First-principles data

Q: What does r2SCAN-L give for Cd4 Ga1 P7 in P1 (middle pair) (remark: doubtful: it includes the strain energy of another functional's geometry)?
A: The energy of the pair relative to the two isolated defects is -0.225 eV.

Q: What does PET-MAD-S 1.6 (machine-learned potential) give for Cl1 Mo3 Se7 Ta1 in Cm (far pair) (remark: doubtful: it includes the strain energy of another functional's geometry)?
A: The energy of the pair relative to the two isolated defects is -0.893 eV.

Task: estimate the DFT-HSE06 result for Sr9Al8SnSi18 in P1 (middle pair) (remark: doubtful: it includes the strain energy of another functional's geometry).
Answer: energy of the pair relative to the two isolated defects 0.154 eV

Q: What does r2SCAN+SOC give for Au8 Cu7 Mo1 in I4/mmm (middle pair) (remark: doubtful: it includes the strain energy of another functional's geometry)?
A: The energy of the pair relative to the two isolated defects is -1.349 eV.